First-principles data

Crystal  Space group  Case  Functional  Remark  Result  experiment
CuBiOTe (1 0 0) surface  P4/nmm, tetragonal  4.0 Å slab  DFT-PBEsol  -  mean distance to the nearest neighbour 2.259 Å; distance between the film's outermost nuclei 2.425 Å; shortest distance between two atoms 2.102 Å  -
Si2GeN4 (0 1 0) surface  P21/m, monoclinic  4.4 Å slab  DFT-PBE  doubtful: it includes the strain energy of another functional's geometry  surface energy 2.56 J/m²  -
NbW2SnS8 (niobium tungsten tin sulfide)  P-6m2, hexagonal  neutral W vacancy defect (v_W), 36-atom host supercell  rSCAN  -  density of states within about 0.4 eV of the Fermi level 0.256 states/eV per atom  -
In2TeS (1 0 0) surface  Pmn21, orthorhombic  8.4 Å slab  DFT-PBEsol  -  ionization potential 5.40 eV  -
rutile TiO2  P42/mnm  F substituting for O, 1 in 16  DFT-r2SCAN  doubtful  net spin moment of the cell 0.400 μB; largest spin moment on one atom 0.054 μB  -
tetragonal BaFe2As2  I4/mmm  -  LAK  doubtful  density of states within about 0.4 eV of the Fermi level 0.697 states/eV per atom  -
WSSe  P-3m1, trigonal  two-dimensional (2D) nanosheet, 1 monolayer  PBE+D3(BJ)  doubtful  mean electron mass 0.63 electron masses  -
rocksalt magnesium selenide  -  -  revPBE  -  energy of formation -1.19 eV per atom  formation enthalpy -272 kJ/mol, or -1.41 eV/atom (NaCl type (B1), 298 K)
coesite (silica)  -  neutral O vacancy defect (v_O) (site 5 of 5), 24-site supercell, μ_O at the O-rich limit  DFT (LDA)  doubtful: it includes the strain energy of another functional's geometry  defect formation energy 5.72 eV  -
Ir3Te4Se4  P-1, triclinic  -  DFT-r2SCAN  -  density of states within about 0.4 eV of the Fermi level 0.315 states/eV per atom  -
HfZr3Se4S4  C2  -  DFT-r2SCAN  -  mean distance from S to its 3 nearest neighbours 2.577 Å; mean distance from Se to its 3 nearest neighbours 2.638 Å  -
Si2CGe (1 0 0) surface  Pmn21, orthorhombic  8.2 Å slab  PBE+D3(BJ)  -  ionization potential 4.73 eV  -
Nb3AsP2  C2, monoclinic  Si atom occupying a P lattice site (Si_P) (site 1 of 3), 25% Si-doped  DFT-PBEsol  -  theoretical gap between filled and empty levels 0.000 eV  -
4H-silver  P63/mmc, hexagonal  neutral vacancy (v_Ag) (site 2 of 2), 36-atom cell, chemical potentials of the pure elements  DFT-PBEsol  doubtful  defect formation energy 1.03 eV  -
Hg5S2Se2Te  Imm2, orthorhombic  -  Stillinger-Weber (force field)  -  lowest optical phonon at the zone centre (negative if imaginary) 34.66 cm⁻¹  -
WMoS4  Pmma  neutral S vacancy (next to 1 Mo and 2 W), 24-atom cell, from the pure elements  r2SCAN+D3(BJ)  -  defect formation energy 3.50 eV  -
MgSiN2 (magnesium silicon nitride)  R3m, rhombohedral  -  DFT-PBEsol  -  volume 10.8 Å³ per atom  -
InLiO (indium lithium oxide)  P4/mmm, tetragonal  (1 1 0) facet, 6.2 Å slab  DFT-PBE  -  work function 3.77 eV  -
Mg2Zn3O5  R-3m  Cu substituting for Zn (site 1 of 2), 16.7% Cu  DFT-PBE  -  net spin moment of the cell 1 μB; largest spin moment on one atom 0.573 μB  -
cubic Laves phase CaRh2  -  Ni atom occupying a Rh lattice site (Ni_Rh), sublattice concentration 1/16  DFT-PBE  -  lattice constant a 7.541 Å; mean distance from the doped site to its 6 nearest neighbours 2.627 Å; change in volume per atom -0.871 %  -
BiSbI6  P312, trigonal  two-dimensional (2D) nanosheet, 2-layer  PBE+D3(BJ)  -  cleavage energy 0.21 J/m²  -
SnGe3S8  I-42m, tetragonal  -  r2SCAN+D3(BJ)-ATM  -  highest zone-centre vibration of the computed cell 447.7 cm⁻¹; energy of mixing from GeS2 and SnS2 in the P42/nmc structure 5.949 meV/atom  -
layered LiCoO2  R-3m  (11-20) surface, 4.3 Å film  CHGNet 0.3.0+D3(BJ) (machine-learned potential)  -  surface energy 1.25 J/m²  -
fcc iridium  Fm-3m, cubic  -  LDA (VWN)  -  density of states within about 0.4 eV of the Fermi level 0.921 states/eV per atom  -